When Fm-3m LaSb(100) on P42/mnm SnO2(100), fit 2 is calculated with r2SCAN+rVV10, the smallest cross-interface atomic separation is 2.41 Å and the potential step due to the interface dipole is -2.07 eV.
We ran r2SCAN+rVV10 with HSE06 band edges on cubic Li₂S(110)/tetragonal InGaP₂(112) [zincblende (110)] and found that its VBM of Li₂S relative to InGaP₂ is -1.78 eV and its CBM of Li₂S relative to InGaP₂ is 0.766 eV.
We ran r2SCAN+rVV10 on hexagonal V₂AlC(0001) on a rock-salt MgO(100) substrate and found that its smallest cross-interface atomic separation is 2.44 Å and its potential step due to the interface dipole is 2.63 eV.
When cubic BaF₂(111)/orthorhombic GeS(100) is calculated with r2SCAN+rVV10 with HSE06 band edges, the VBM of BaF₂ relative to GeS is -4.24 eV and the CBM of BaF₂ relative to GeS is 2.90 eV.
We ran r2SCAN+rVV10 on cubic TaC(100) on a rhombohedral Al₂O₃(011̄2) substrate and found that its smallest cross-interface atomic separation is 2.26 Å and its potential step due to the interface dipole is 0.0347 eV.
We ran r2SCAN meta-GGA on Pt₄InSn (Amm2) and found that its formation energy is -0.39 eV atom⁻¹.
When the rutile RuO₂(110)/tetragonal PbTiO₃(100) contact is calculated with r2SCAN+rVV10 with HSE06 band edges (remark: this method failed a lab check: a barrier's change between two metals on one substrate), the barrier height ΦBn is 1.58 eV and the barrier height ΦBp is 1.28 eV.
We ran r2SCAN+rVV10 on cubic CaO(100) on an orthorhombic Ca₂SnO₄(010) substrate, coincidence cell 2 and found that its work per unit area to separate the interface into two free surfaces is 1.69 J/m², its smallest cross-interface atomic separation is 2.14 Å and its potential step due to the interface dipole is -2.36 eV.
When rhombohedral Y₂C(101̄4) on a cubic LaSb(100) substrate is calculated with r2SCAN+rVV10, the work per unit area to separate the interface into two free surfaces is 1.12 J/m², the smallest cross-interface atomic separation is 2.83 Å and the work function difference (Y₂C minus LaSb) is -1.02 eV.
We ran r2SCAN+rVV10 on orthorhombic Ta₃S₂(010) on a cubic ZnS(110) substrate and found that its smallest cross-interface atomic separation is 3.28 Å and its potential step due to the interface dipole is -0.0549 eV.
When Fm-3m Ar(111) on R-3m SrNiF6(10-10) is calculated with r2SCAN+rVV10, the work per unit area to separate the interface into two free surfaces is 0.118 J/m², the smallest cross-interface atomic separation is 3.23 Å and the potential step due to the interface dipole is -0.0291 eV.
When NaCdZnAlS4 (I-4) is calculated with r2SCAN meta-GGA, the formation energy is -1.13 eV atom⁻¹.